WBiSbO$_{6}$ (C2, No. 5); r²SCAN; mean Bader basin volume (Bi) 19.0 Å³; mean Bader basin volume (W) 9.1 Å³; mean Bader basin volume (Sb) 18.4 Å³; mean Bader basin volume (O) 13.4 Å³
CeK$_{2}$Sb$_{2}$S$_{6}$ (C2/m, No. 12); r²SCAN+rVV10; mean Bader basin volume (K) 22.0 Å³; mean Bader basin volume (Ce) 18.7 Å³; mean Bader basin volume (Sb) 20.2 Å³; mean Bader basin volume (S) 32.8 Å³
Zr$_{2}$MgYN (P4/mmm, No. 123); r²SCAN; mean Bader basin volume (Y) 17.9 Å³; mean Bader basin volume (Mg) 9.5 Å³; mean Bader basin volume (Zr) 28.8 Å³; mean Bader basin volume (N) 14.2 Å³
K2NiF4-type CoSr$_{2}$O$_{4}$; r²SCAN+U; mean Bader basin volume (Sr) 16.1 Å³; mean Bader basin volume (Co) 6.8 Å³; mean Bader basin volume (O) 13.2 Å³
Zn$_{2}$Pt$_{2}$Zr (P2$_{1}$/m, No. 11); r²SCAN; mean Bader basin volume (Zr) 12.4 Å³; mean Bader basin volume (Pt) 20.8 Å³; mean Bader basin volume (Zn) 12.6 Å³
InTiMg (Pmmn, No. 59); r²SCAN; mean Bader basin volume (Mg) 10.3 Å³; mean Bader basin volume (Ti) 15.5 Å³; mean Bader basin volume (In) 34.8 Å³
ZnSm$_{2}$BaO$_{5}$ (Pnma, No. 62); r²SCAN; mean Bader basin volume (Ba) 23.5 Å³; mean Bader basin volume (Sm) 14.8 Å³; mean Bader basin volume (Zn) 9.6 Å³; mean Bader basin volume (O) 13.7 Å³
La6CuTe5 (C2/m); r²SCAN+rVV10; mean Bader basin volume (La) 25.0 Å³; mean Bader basin volume (Cu) 34.4 Å³; mean Bader basin volume (Te) 42.1 Å³
PbPt$_{5}$Si (P4/mmm, No. 123); r²SCAN; mean Bader basin volume (Pt) 18.4 Å³; mean Bader basin volume (Pb) 16.1 Å³; mean Bader basin volume (Si) 7.2 Å³
Bi$_{4}$MgLa$_{2}$ (P$\bar{4}$m2, No. 115); r²SCAN+rVV10; mean Bader basin volume (La) 25.1 Å³; mean Bader basin volume (Mg) 8.8 Å³; mean Bader basin volume (Bi) 42.3 Å³
Ga$_{3}$LiK$_{2}$F$_{12}$ (R$\bar{3}$m, No. 166); r²SCAN; mean Bader basin volume (K) 23.8 Å³; mean Bader basin volume (Li) 2.9 Å³; mean Bader basin volume (Ga) 6.4 Å³; mean Bader basin volume (F) 15.1 Å³
Al$_{2}$Zn$_{6}$Mg (Immm, No. 71); r²SCAN; mean Bader basin volume (Mg) 6.3 Å³; mean Bader basin volume (Zn) 18.5 Å³; mean Bader basin volume (Al) 12.3 Å³
Ba2CaCoV2F14 (C2/c); r²SCAN+U; mean Bader basin volume (Ba) 23.5 Å³; mean Bader basin volume (Ca) 11.3 Å³; mean Bader basin volume (Co) 9.3 Å³; mean Bader basin volume (V) 7.7 Å³; mean Bader basin volume (F) 13.6 Å³
PdN$_{4}$H$_{6}$O$_{4}$ (P$\bar{1}$, No. 2); r²SCAN+rVV10; mean Bader basin volume (Pd) 19.4 Å³; mean Bader basin volume (O) 15.3 Å³; mean Bader basin volume (N) 10.9 Å³; mean Bader basin volume (H) 3.1 Å³
AgSrF$_{6}$ (P$\bar{1}$, No. 2); r²SCAN; mean Bader basin volume (Ag) 11.0 Å³; mean Bader basin volume (Sr) 16.5 Å³; mean Bader basin volume (F) 12.8 Å³
CrOBr (chromium oxybromide) (Pmmn, No. 59); r²SCAN+U+rVV10; mean Bader basin volume (Cr) 8.6 Å³; mean Bader basin volume (O) 11.9 Å³; mean Bader basin volume (Br) 31.7 Å³
Co$_{2}$CuF$_{6}$ (P4$_{2}$/mnm, No. 136); r²SCAN+U; mean Bader basin volume (Cu) 8.9 Å³; mean Bader basin volume (Co) 9.2 Å³; mean Bader basin volume (F) 12.6 Å³
Mn$_{5}$Te$_{8}$ (P$\bar{3}$m1, No. 164); r²SCAN+rVV10; mean Bader basin volume (Mn) 12.7 Å³; mean Bader basin volume (Te) 34.4 Å³
β-Pt$_{3}$Nb; r²SCAN; mean Bader basin volume (Nb) 11.7 Å³; mean Bader basin volume (Pt) 17.0 Å³
AcTl$_{3}$As$_{2}$O$_{6}$ (P$\bar{3}$m1, No. 164); r²SCAN; mean Bader basin volume (Tl) 29.5 Å³; mean Bader basin volume (Ac) 20.7 Å³; mean Bader basin volume (As) 19.8 Å³; mean Bader basin volume (O) 15.3 Å³
Fe$_{2}$LiCsCl$_{6}$ (P1, No. 1); r²SCAN+U+rVV10; mean Bader basin volume (Cs) 37.8 Å³; mean Bader basin volume (Li) 3.7 Å³; mean Bader basin volume (Fe) 13.6 Å³; mean Bader basin volume (Cl) 33.8 Å³
Y2Zn3Ge (Fmmm); r²SCAN; mean Bader basin volume (Y) 16.3 Å³; mean Bader basin volume (Zn) 20.2 Å³; mean Bader basin volume (Ge) 26.1 Å³
K6YbBr8 (Fm-3m); r²SCAN+rVV10; mean Bader basin volume (K) 22.0 Å³; mean Bader basin volume (Yb) 17.2 Å³; mean Bader basin volume (Br) 44.8 Å³
Cu$_{2}$RuSc$_{3}$ (P4/mmm, No. 123); r²SCAN; mean Bader basin volume (Sc) 11.0 Å³; mean Bader basin volume (Ru) 24.0 Å³; mean Bader basin volume (Cu) 21.8 Å³